According to r2SCAN+D3, monoclinic ordered BaZrTe0.75Se2.25 (Pm) has a computed bandgap energy of 0.12 eV.
At the r2SCAN+U level, triclinic Li2AlMoO4 (P-1) (spin polarisation off) shows a volume per atom of 8.6 Å³/atom.
According to r2SCAN+U, Ca2CoOsO6 double perovskite has a volume per atom of 11.5 Å³/atom.
At the r2SCAN meta-GGA level, cubic TlMgI3 (Pm-3m) shows a computed bandgap energy of 2.00 eV.